DFT results

According to PBE, Sb₂STe₂ (space group C2/m, #12) (remark: without LO-TO splitting) has a highest-frequency Γ mode without LO–TO splitting of 223 cm^-1. At the PET-OMat-S (machine-learned potential) level, Au₃Ag(010) (space group C2/m, #12) (8.6 Å film) shows a γ_surf of 0.86 J/m2. At the PBEsol level, bismuth orthovanadate(100) (space group P4/nbm, #125) (11.2 Å film) shows a VBM depth below vacuum of 7.08 eV. At the PBE level, SnGe₂ (space group P3̄m1, #164) shows an average volume per atom of 27.9 Å³ per atom. According to r²SCAN, Hf2TiVO8 (space group P1) has a max. atomic spin moment m_s of 0.745 μB. At the LDA level, Bi substituting for Sn in SnSi₃C₄ (space group P4̄3m, #215) (1 in 8) (remark: doubtful) shows a substitutional energy of 2.90 eV. At the r²SCAN level, PtPd₃Si₂Ge₂ (space group Cmc2₁, #36) shows a density of electronic states g(E) within roughly 0.4 eV on either side of the Fermi level of 0.260 states/eV per atom and an energy relative to the composition-weighted average of PtPd₃Si₄ and PtPd₃Ge₄ in their Cmc21 forms of 10.26 meV atom⁻¹. According to PBE, a neutral missing Sn atom in TaSiCSn (space group Pmm2, #25) (32-atom cell) has a density of electronic states g(E) within roughly 0.4 eV on either side of the Fermi level of 0.445 states/eV per atom. According to SevenNet-0+D3(BJ) (machine-learned potential), GeSnO₄(001) (space group P2₁/c, #14) (10.3 Å film) has a γ_surf of 1.53 J/m2. At the SevenNet-l3i5 (machine-learned potential) level, chromium(II) telluride(001) (space group Fm3̄m, #225) (8.6 Å film) shows a γ_surf of 0.48 J/m2. According to SevenNet-0 (machine-learned potential), Hg₂STe(112̄0) (space group R3m, #160) (6.6 Å film) has a γ_surf of 0.09 J/m2. According to LAK, Ge₂BiSbTe₅(010) (space group Cm, #8) (12.1 Å film) has an electron affinity χ of 3.86 eV.